{"compound": "Zr2NbAu", "space_group": "P4/mmm", "method": "PET-MAD-S 1.6 (machine-learned potential)", "incompressibility [GPa]": 111}
{"compound": "ScAuO2", "space_group": "R-3m", "method": "MACE-MPA-0+D3(BJ) (machine-learned potential)", "incompressibility [GPa]": 127}
{"compound": "MgAl2GeO6", "space_group": "R3", "method": "SevenNet-0+D3(BJ) (machine-learned potential)", "incompressibility [GPa]": 207}
{"compound": "In2AlNAs2", "space_group": "P3m1", "method": "HSE06 hybrid DFT", "incompressibility [GPa]": 78}
{"compound": "IrRuGe", "space_group": "P-62m", "method": "SevenNet-l3i5 (machine-learned potential)", "remark": "doubtful: the cell is unstable against strain in DFT", "incompressibility [GPa]": 231}
{"compound": "CsK3AuCl3", "space_group": "Pm-3m", "method": "MACE-MPA-0 (machine-learned potential)", "incompressibility [GPa]": 17}
{"compound": "ordered Hg0.5Zn0.5Se", "space_group": "Pmn21", "method": "GGA-PBEsol", "incompressibility [GPa]": 56}
{"compound": "Sr3Ag2Cd2P4", "space_group": "P-3m1", "method": "r2SCAN meta-GGA", "incompressibility [GPa]": 61}
{"compound": "LiZn2GaO4", "space_group": "I-42m", "method": "MACE-MPA-0 (machine-learned potential)", "incompressibility [GPa]": 110}
{"compound": "V5Si", "space_group": "R-3m", "method": "r2SCAN meta-GGA", "incompressibility [GPa]": 191}
{"compound": "ScAgTe2", "space_group": "P-3m1", "method": "PET-OMAD-S (machine-learned potential)", "incompressibility [GPa]": 58}
{"compound": "ordered CaSe0.8Te0.2", "space_group": "I4/m", "method": "PET-OMat-S+D3(BJ) (machine-learned potential)", "incompressibility [GPa]": 49}
{"compound": "CsAgS", "space_group": "P63/mmc", "method": "PET-OMAD-S (machine-learned potential)", "incompressibility [GPa]": 35}
{"compound": "Ta2W2Cu", "space_group": "C2/m", "method": "GGA-PBEsol", "incompressibility [GPa]": 228}
{"compound": "TlNaAg2Se2", "space_group": "P-3m1", "method": "GGA-PBEsol", "incompressibility [GPa]": 38}
{"compound": "OsAlO4", "space_group": "P21/c", "method": "GGA-PBEsol", "incompressibility [GPa]": 247}